crystal & space group & functional & electronic permittivity & refractive index & birefringence & reflectance below the gap & electronic polarisability [Å³ per formula unit] \\
\hline
TaTiAlO$_6$ & P4$_2$nm & HSE06 hybrid DFT & 4.74 & 2.18 & 0.134 & 0.137 & 12.3 \\